DFT results

| Compound | System | Functional | Result |
|---|---|---|---|
| vapor-phase BCl$_{3}$ addition to MoO$_{2}$F$_{2}$ producing MoO(BCl$_{2}$O)ClF$_{2}$ | - | ωB97X-D3(BJ) | net charge on the Mo atom in reactant 1 by Hirshfeld partitioning 1.10 e; B–Cl interatomic distance for the bond undergoing reaction in the second reactant 1.74 Å; second-reactant Mayer bond order for the B–Cl bond that undergoes reaction 1.33; Hirshfeld atomic charge q(B) in the second reactant 0.16 e |
| the gas-phase addition MoO2F2 + CH3OH → Mo(OHCH2O)(OH)F2 | - | ωB97X-D3(BJ) | net charge on the Mo atom in reactant 1 by Hirshfeld partitioning 1.10 e; H–C interatomic distance for the bond undergoing reaction in the second reactant 1.10 Å; second-reactant Mayer bond order for the H–C bond that undergoes reaction 0.99 |
| gas-phase oxidative addition MoHCp(CO)2 + SiH4 → MoH2(SiH3)Cp(CO)2 | - | ωB97X-D3(BJ) | net charge on the Mo atom in reactant 1 by Hirshfeld partitioning 0.36 e; Si–H interatomic distance for the bond undergoing reaction in the second reactant 1.48 Å; second-reactant Mayer bond order for the Si–H bond that undergoes reaction 0.96; Hirshfeld atomic charge q(Si) in the second reactant 0.29 e |
| bimolecular gas-phase O-transfer step from MoI$_{4}$ + N$_{2}$O to MoOI$_{4}$ + N$_{2}$ | - | ωB97X-D3(BJ) | net charge on the Mo atom in reactant 1 by Hirshfeld partitioning 0.34 e; N–O interatomic distance for the bond undergoing reaction in the second reactant 1.18 Å; second-reactant Mayer bond order for the N–O bond that undergoes reaction 1.74; reaction-site N charge in the second reactant from Hirshfeld population analysis 0.22 e |
| gas-phase reaction MoOF4 + Si(OH)2(OSiH3)2 → Mo(OSi(OH)(OSiH3)2)(OH)F4 | second reactant: a molecular model of a geminal silanol; surface modeled: silica | ωB97X-D3(BJ) | net charge on the Mo atom in reactant 1 by Hirshfeld partitioning 1.13 e; H–O interatomic distance for the bond undergoing reaction in the second reactant 0.96 Å; second-reactant Mayer bond order for the H–O bond that undergoes reaction 0.93 |
| vapor-phase H$_{2}$ addition to MoO$_{2}$Cl$_{2}$ producing MoH(O)(OH)Cl$_{2}$ | - | ωB97X-D3(BJ) | net charge on the Mo atom in reactant 1 by Hirshfeld partitioning 0.89 e; reactive hydrogen–hydrogen bond length in the second reactant 0.76 Å; bond order (Mayer) of the second reactant's H-H bond involved in the reaction 1.00 |
| vapor-phase HCl addition to MoOCl$_{4}$ producing Mo(OH)Cl$_{5}$ | - | ωB97X-D3(BJ) | net charge on the Mo atom in reactant 1 by Hirshfeld partitioning 0.82 e; H–Cl interatomic distance for the bond undergoing reaction in the second reactant 1.28 Å; second-reactant Mayer bond order for the H–Cl bond that undergoes reaction 0.99 |